First-principles data

| formula | case | theory | CBM depth below vacuum [eV] |
|---|---|---|---|
| (001) α-cristobalite germanium(IV) oxide surface | 7.3 Å film | revPBE | 5.40 |